Simulation summary

Compound  Symmetry  Case  Theory  Remark  Result
Ti6GaC4  Cmcm  -  DFT (r2SCAN)  -  V/N 11.9 A^3/atom
Ca₂YBiO₆  R3, No. 146  -  DFT (r2SCAN)  -  modulus of rigidity (G) 62 GPa; elastic modulus 161 GPa
Ta₂Cu₂Be₁₅  R3̄m, No. 166  -  DFT (r2SCAN)  -  enthalpy of formation -0.20 eV atom⁻¹
V2Mn3Ga  P-3m1  -  DFT (r2SCAN)  -  V/N 13.5 A^3/atom
MnZnGe  F4̄3m, No. 216  -  DFT (r2SCAN)  -  maximum magnetic moment on an individual atom 3.57 μ_B; μ_0M_s 0.81 T; magnitude of the spin polarisation of the Fermi-level density of states 29 %; FM stabilisation energy against the most favourable competing order 159 meV per magnetic atom
CaTiN₂  I4₁/amd, No. 141  -  hybrid DFT (HSE06)  -  calculated min. direct gap 0.39 eV
Pd₅Au₇  C2/m, No. 12  -  DFT (r2SCAN)  -  enthalpy of formation -0.08 eV atom⁻¹
TiAu4  I4/m  -  DFT (r2SCAN)  -  compression modulus 158 GPa
LiBO₂  I4̄2d, No. 122  -  diffusion Monte Carlo on cohesion (with LDA's fixed nodes, against r2SCAN)  -  diffusion Monte Carlo correction to the cohesive energy 0.04 eV atom⁻¹
Gd₃RuO₇  Cmcm, No. 63  -  DFT (r2SCAN)  -  density ρ 7.90 g cm⁻³; energy above the convex hull of competing phases -9 meV atom⁻¹; energy of cohesion 6.44 eV atom⁻¹
AsSe₂  C2, No. 5  -  derived from diffusion Monte Carlo on cohesion (with LDA's fixed nodes) and from the RPA on formation and cohesion (on r2SCAN's orbitals)  -  RPA underestimation of the cohesive energy 0.17 eV atom⁻¹
double perovskite Ca₂ScSbO₆  -  -  DFT (r2SCAN)  -  modulus of rigidity (G) 95 GPa; elastic modulus 239 GPa
ThNiGe₃ (111)  P2/m, No. 10  spin polarization neglected  DFT (r2SCAN)  perhaps lowered by a distortion  surface energy σ 0.95 J/m^2
β-Ge₃N₄  P6₃/m, No. 176  -  DFT (r2SCAN)  -  V/N 12.3 A^3/atom
ZrVMo  Imma, No. 74  -  DFT (r2SCAN)  -  density ρ 7.59 g cm⁻³; energy above the convex hull of competing phases -8 meV atom⁻¹; energy of cohesion 5.43 eV atom⁻¹; electronic DOS g(EF) 0.96 per eV per atom
MnGa₂Se₄  I4̄, No. 82  -  DFT (r2SCAN)  -  enthalpy of formation -0.79 eV atom⁻¹